First-principles data

Within G0W0 from r2SCAN (with r2SCAN's spin-orbit coupling added), Te2SO7 in Pmn2_1 is found to have a calculated least direct gap by G0W0 with spin-orbit coupling of 5.80 eV and a calculated excess of the least direct gap over the band gap by G0W0 with spin-orbit coupling of 0.10 eV.

Within G0W0 from r2SCAN (with r2SCAN's spin-orbit coupling added), As2Se2S in C2/m is found to have a calculated least direct gap by G0W0 with spin-orbit coupling of 1.25 eV and a calculated excess of the least direct gap over the band gap by G0W0 with spin-orbit coupling of 0.14 eV.